We ran r2SCAN meta-GGA on ScTa3C4 [#221] and found that its bulk modulus B_0 is 302 GPa.
When V11SiO24 [#2] is calculated with r2SCAN+U, the bulk modulus B_0 is 229 GPa.
When ZnGa2GeAs4 [#121] is calculated with r2SCAN+rVV10, the bulk modulus B_0 is 74 GPa.
When MgBeSe2 [Pna21] is calculated with r2SCAN+rVV10, the bulk modulus B_0 is 64 GPa.